Formula  Case  Method  Remark  Result
AlMe2Cl adsorbed on α-cristobalite SiO2(101) with 4.9 OCH3 per nm²  associative (non-dissociative) adsorption at 0.61 nm⁻²  r²SCAN+rVV10  distant slab atoms move, so it may depend on the cell's size; at best metastable, as a reacted form is lower in r2SCAN+rVV10  E_def,surf 0.33 eV; energy cost of distorting the adsorbate from its free geometry to its adsorbed geometry 0.38 eV; interaction energy (E_int) of the distorted fragments, adsorbate and surface -1.95 eV; ΔEc,nl on adsorption (nonlocal dispersion term) -0.38 eV
adlayer of TiCp on Si-terminated C49-TiSi2(021) (axes a < c < b)  1.36 nm² surface supercell  RPBE//rev-vdW-DF2  not checked against measurements  average formation energy per adsorbed species at 0.7 per square nanometre, referred to solid titanium and the gases CH4 and H2 4.14 eV; average formation energy per adsorbed species at 1.5 per square nanometre, referred to solid titanium and the gases CH4 and H2 4.19 eV; average formation energy per adsorbed species at 2.2 per square nanometre, referred to solid titanium and the gases CH4 and H2 4.48 eV; average formation energy per adsorbed species at 2.9 per square nanometre, referred to solid titanium and the gases CH4 and H2 4.70 eV
amorphous-phase In2O3  O atom (bonded to 3 In; 2.46 Å from the defect) at interstitial H (charge +1; as a hydroxyl; nearest metals In at 2.6 Å, In at 2.6 Å, In at 2.7 Å, In at 3.1 Å and In at 3.3 Å)  r²SCAN  not checked against measurements; a learned potential made the glass; without the cell's charged background, about 0.2 eV higher per unit of positive charge; with the core hole its sign may differ  initial-state contribution to the O 1s binding energy shift from the average over O atoms in the defect-free film -0.57 eV; ΔEB(O 1s, initial state) with respect to the same site in the defect-free cell 0.03 eV
free pair of neutral helium and tellurium atoms  lowest unrestricted SCF solution located  scalar-relativistic r²SCAN  -  twice the total spin projection (2S_z) at 0.8 Å 0.00; twice the total spin projection (2S_z) at 0.9 Å 0.00; twice the total spin projection (2S_z) at 1 Å 0.00; twice the total spin projection (2S_z) at 1.1 Å 0.00; twice the total spin projection (2S_z) at 1.2 Å 0.00; twice the total spin projection (2S_z) at 1.3 Å 0.00